Calculated properties

Formula & Symmetry & Method & Computed band gap [eV] \\
\hline
AlBNP & P3m1 & DFT-LDA & 1.16 \\